Computed values

KFe2As2 (I4/mmm), (101) surface, 3.6 Å film by PBEsol => mean distance to the nearest neighbour 2.513 Å, distance between the film's outermost nuclei 2.672 Å, shortest distance between two atoms 2.308 Å
FeNiCu (P3m1), (112̄0)-oriented surface, 6.2-Å-thick slab by PBEsol => mean distance to the nearest neighbour 2.395 Å, distance between the film's outermost nuclei 4.908 Å, shortest distance between two atoms 2.344 Å
HfWN2 (P-3m1), (10-10) surface, 7.6 Å film by PBEsol => mean distance to the nearest neighbour 2.126 Å, distance between the film's outermost nuclei 6.400 Å, shortest distance between two atoms 2.073 Å
CoRhAl (P3m1), (112̄0)-oriented surface, 4.0-Å-thick slab by PBEsol => mean distance to the nearest neighbour 2.432 Å, distance between the film's outermost nuclei 2.851 Å, shortest distance between two atoms 2.204 Å
WGe (P2₁3), (001)-oriented surface, 12.5-Å-thick slab by PBE => mean distance to the nearest neighbour 2.531 Å, distance between the film's outermost nuclei 11.59 Å, shortest distance between two atoms 2.508 Å
Pt (Fm-3m), (001) surface, 13.9 Å film by PBE => mean distance to the nearest neighbour 2.784 Å, distance between the film's outermost nuclei 11.80 Å, shortest distance between two atoms 2.770 Å
TaVC₂ (R3̄m), (101̄0)-oriented surface, 4.4-Å-thick slab by PBEsol => mean distance to the nearest neighbour 2.015 Å, distance between the film's outermost nuclei 4.051 Å, shortest distance between two atoms 1.929 Å
LaAlTe₃ (I4̄m2), (100)-oriented surface, 6.6-Å-thick slab by PBEsol => mean distance to the nearest neighbour 2.748 Å, distance between the film's outermost nuclei 6.953 Å, shortest distance between two atoms 2.563 Å
Ti₂Ni₂GeSi (Pmn2₁), (100)-oriented surface, 5.5-Å-thick slab by LDA => mean distance to the nearest neighbour 2.352 Å, distance between the film's outermost nuclei 4.165 Å, shortest distance between two atoms 2.218 Å
C40 tantalum disilicide, (0001)-oriented surface, 8.7-Å-thick slab by PBEsol => mean distance to the nearest neighbour 2.574 Å, distance between the film's outermost nuclei 6.708 Å, shortest distance between two atoms 2.526 Å
CoNiCu (C2/m), (100)-oriented surface, 6.1-Å-thick slab by PBEsol => mean distance to the nearest neighbour 2.450 Å, distance between the film's outermost nuclei 4.091 Å, shortest distance between two atoms 2.450 Å
gallium(II) sulfide (R3m), two-dimensional crystal, 3L by PBE+D3(BJ) => mean distance to the nearest neighbour 2.341 Å, height between the outermost atoms 19.98 Å, mean spacing of the layers 7.674 Å
HfSSe (Cm), two-dimensional crystal, layer count 1 by PBE+D3(BJ) => mean distance to the nearest neighbour 2.578 Å, height between the outermost atoms 3.221 Å, lattice constant a 3.671 Å, lattice constant b 19.04 Å
ordered Ga₀.₂Al₀.₈Sb (R3m), (112̄0)-oriented surface, 4.3-Å-thick slab by r2SCAN => mean distance to the nearest neighbour 2.610 Å, distance between the film's outermost nuclei 2.732 Å, shortest distance between two atoms 2.601 Å
Zr₂VWS₈, two-dimensional crystal by PBEsol (remark: not the ground state) => mean distance to the nearest neighbour 2.421 Å, height between the outermost atoms 3.060 Å, lattice constant a 6.796 Å, lattice constant b 11.81 Å, mean distance from V to its 6 nearest neighbours 2.395 Å, mean distance from W to its 6 nearest neighbours 2.419 Å
Ga₂AlBi₃ (I4̄m2), (100)-oriented surface, 4.5-Å-thick slab by PBEsol => mean distance to the nearest neighbour 2.709 Å, distance between the film's outermost nuclei 3.103 Å, shortest distance between two atoms 2.702 Å
PtPdSi₂ (Pmn2₁), (100)-oriented surface, 7.1-Å-thick slab by PBE => mean distance to the nearest neighbour 2.400 Å, distance between the film's outermost nuclei 5.268 Å, shortest distance between two atoms 2.365 Å
YSc2In2N5 (Imm2), (010) surface, 7.0 Å film by PBE => mean distance to the nearest neighbour 2.278 Å, distance between the film's outermost nuclei 4.771 Å, shortest distance between two atoms 2.180 Å
PdNiSi₂ (Pmn2₁), (100)-oriented surface, 5.1-Å-thick slab by PBEsol => mean distance to the nearest neighbour 2.278 Å, distance between the film's outermost nuclei 3.411 Å, shortest distance between two atoms 2.223 Å
chromium orthovanadate-III, (110)-oriented surface, 9.3-Å-thick slab by PBE => mean distance to the nearest neighbour 1.739 Å, distance between the film's outermost nuclei 7.578 Å, shortest distance between two atoms 1.674 Å
Au, (110) film, about 9 Å thick by PBEsol (remark: doubtful) => mean distance to the nearest neighbour 2.822 Å, height between the outermost atoms 7.042 Å
IrCS₄ (P2₁/c), (010)-oriented surface, 5.7-Å-thick slab by PBEsol => mean distance to the nearest neighbour 1.856 Å, distance between the film's outermost nuclei 4.611 Å, shortest distance between two atoms 1.576 Å
PbSnBi₂ (P3m1), (112̄0)-oriented surface, 10.1-Å-thick slab by PBE => mean distance to the nearest neighbour 3.116 Å, distance between the film's outermost nuclei 7.780 Å, shortest distance between two atoms 3.071 Å
PtGe2 (Pnnm), (001) surface, 5.8 Å film by r2SCAN => mean distance to the nearest neighbour 2.426 Å, distance between the film's outermost nuclei 4.180 Å, shortest distance between two atoms 2.411 Å